DFT results

r²SCAN predicts that an O atom (bonded to 1 Ga and 3 Zn; 3.27 Å from the defect) at interstitial H (charge +1; as a hydroxyl; nearest metals Ga at 2.4 Å, Ga at 2.6 Å, Zn at 2.7 Å, Zn at 2.9 Å and In at 3.2 Å) in reduced-density amorphous InGaZnO4 (ρ = 4.75 g cm⁻³) (remark: such values missed their lab check; a learned potential made the glass) has a quadrupole coupling C_Q of ¹⁷O of -2.15 MHz and a field-gradient asymmetry η of 0.44.